TPSS predicts that ordered NiGa₀.₂₅Al₀.₇₅ (space group P4/mmm) has a theoretical electronic band gap of 0.00 eV.

r2SCAN predicts that Mg2AgAlS4 (space group I-42m) has a heat of formation of -1.31 eV atom⁻¹.